Simulation summary

PBE+D3(BJ) predicts that a 2D form of GaS in #160 (2L) has an energy of cleavage of 0.29 J/m².
PBEsol gives a (110)-oriented ordered Zr0.5Ti0.5Si2 surface in #12 (t_film = 7.0 Å) an electronic density of states near the Fermi level (within about 0.2 eV) of 0.468 states/eV per atom.
PBEsol predicts that a (11-20)-oriented PbS surface in #186 (t_film = 8.2 Å) has an E_vac − E_CBM of 3.62 eV. When PbS (Fm-3m) is measured, the electron affinity is 4.6 eV (300 K).
PBE predicts that the (100) surface of VS in Pnma (5.8 Å film) (remark: doubtful: the gap is so narrow that the bands may be crossed or inverted) has a calculated smallest direct gap of 0.164 eV.
PBEsol gives neutral In_Pt in LaPt4In in #216 (periodic cell with 24 atoms) an electronic density of states near the Fermi level (within about 0.4 eV) of 0.479 states/eV per atom.
PBE gives MnBi in #194 an electronic density of states near the Fermi level (within about 0.2 eV) of 0.488 states/eV per atom, a Fermi-surface average of v_F of 5.443 10⁵ m/s, an electron spin polarization in an energy window around E_F of 5.91 % and a largest on-site spin moment of 3.412 μ_B. Experimentally, it has an ordered moment of 4 μB (low-temperature phase, NiAs type, for Mn, 10 K, neutron diffraction).
LDA gives a (001)-oriented gamma-AlH3 surface (t_film = 8.6 Å) (remark: doubtful: it includes the strain energy of another functional's geometry) an E_surf of 0.97 J/m².
vdW-DF-cx predicts that a (0001)-oriented VAlBi surface in #151 (t_film = 7.2 Å) has an E_surf of 1.03 J/m².